First-principles data

## C12H12N2O16Yb2 (P-1)
hybrid DFT (HSE06) results
calculated smallest direct band-gap energy E_g,dir: 4.23 eV

## Rb6GeCl8 (R-3)
r2SCAN+rVV10 results
calculated smallest direct band-gap energy E_g,dir: 4.42 eV

## MnNiZnF6 (P-31c)
hybrid DFT (HSE06) results
calculated smallest direct band-gap energy E_g,dir: 4.74 eV

## C4H5F2NO2 (P21/c)
hybrid DFT (HSE06) results
calculated smallest direct band-gap energy E_g,dir: 7.21 eV
calculated electronic band gap E_g with SOC included: 7.21 eV